First-principles data

Pt2SnSi (P21/m) / DFT (PBEsol) / average nearest-neighbor distance at the 8-coordinate Sn site 2.959 Å